We ran PBEsol on InGa2NAs2 (Imm2, no. 44) and found that its bulk modulus is 84 GPa. When SrMg2Au (Cmcm, no. 63) is calculated with vdW-DF3-opt2, the calculated band gap is 0.00 eV. We ran HISS on ZrTi2Te6 (P-31m, no. 162) and found that its density of states within about 0.2 eV of the Fermi level is 0.167 states/eV per atom. We ran PET-OMat-S (machine-learned potential) on HgHfCl6 (R-3) and found that its volume is 27.1 Å³ per atom. When PtCoSi (F-43m, no. 216) is calculated with PBEsol, the volume is 13.5 Å³ per atom. When AlIn3P3Sb (Pm, no. 6) is calculated with PBEsol, the lowest optical phonon at the zone centre (negative if imaginary) is 42.13 cm⁻¹. When KRbNaInF6 (F-43m, no. 216) is calculated with PET-MAD-S 1.6 (machine-learned potential), the bulk modulus is 45 GPa. When In2Ga4AsP3Sb2 (C2) is calculated with PBEsol, the elastic Debye temperature is 287.6 K. We ran r²SCAN on BaMgS2O8 (R-3, no. 148) ((10-10) biaxial strain, ε∥ = +2.4%, ε⊥ = 0) and found that its lowest optical phonon at the zone centre (negative if imaginary) is 79.11 cm⁻¹, its mean electronic relative permittivity is 2.575 and its long-wavelength refractive index (mean over directions) is 1.605. We ran optB88-vdW on Sc3NiZn2 (P4/mmm) and found that its density of states within about 0.2 eV of the Fermi level is 0.799 states/eV per atom. We ran PBEsol on AgTlI2 (I4/mcm, no. 140) (at a pressure of 3 GPa) and found that its calculated smallest direct gap is 0.890 eV. We ran GFN1-xTB (tight binding) on Al5As4Sb (I-4, no. 82) (uniaxially strained by -1.6% along [001]) and found that its volume is 22.3 Å³ per atom. We ran HSE06 on GaAl2As3 (I-4m2, no. 119) (under uniaxial strain of +2% in the [001] direction, other dimensions fixed) and found that its calculated band gap is 2.03 eV. When Al2PAs (R3m, no. 160) (+1.5% equibiaxial strain in (0001)) is calculated with HSE06, the calculated band gap is 2.12 eV. We ran HSE06 on TaIr (P4/mmm, no. 123) and found that its lowest optical phonon at the zone centre (negative if imaginary) is 126.7 cm⁻¹. We ran PBEsol on Ga2Al3P2N3 (R3m, no. 160) and found that its bulk modulus is 123 GPa. When C3IN (P21/m, no. 11) (at a pressure of 1.5 GPa) is calculated with LDA+SOC, the lowest optical phonon at the zone centre (negative if imaginary) is 45.39 cm⁻¹. We ran HSE06 on Cs2Rb2TlBr5 (C2, no. 5) and found that its shear modulus (Hill average) is 5.78 GPa, its Young's modulus (Hill average) is 14.85 GPa, its highest zone-centre vibration of the computed cell is 87.56 cm⁻¹, its energy of mixing from Cs4TlBr5 and Rb4TlBr5 in the I4 structure is 4.421 meV/atom, its Poisson's ratio (Hill average) is 0.285 and its longitudinal speed of sound in a polycrystal is 2.228 km/s. We ran HSE06 on HfTiAu2 (P4mm) (at 10 GPa) (remark: without LO-TO splitting) and found that its highest zone-center phonon frequency is 284 cm⁻¹. We ran PET-OMAD-S (machine-learned potential) on In4PAsBi2 (P-42m, no. 111) and found that its formation energy is -0.02 eV per atom. We ran MACE-MPA-0+D3(BJ) (machine-learned potential) on cesium calcium tribromide (CsCaBr3) (P4/mbm, no. 127) and found that its formation energy is -2.29 eV per atom. We ran HSE06 on ZrCd2 (Fddd, no. 70) and found that its calculated band gap is 0.00 eV. We ran HSE06 on Mg3ZnHg2O6 (Pm, no. 6) and found that its formation energy is -1.69 eV per atom. When Cd4SeTe3 (Pm, no. 6) (-1.5% equibiaxial strain in (001)) is calculated with PET-OMAD-S (machine-learned potential) (remark: without LO-TO splitting), the highest zone-center phonon frequency is 180 cm⁻¹.